r²SCAN+rVV10 gives potassium chromium hydride (KCrH3) (space group Pm-3m, cubic) an energy of formation of -0.2 eV/atom.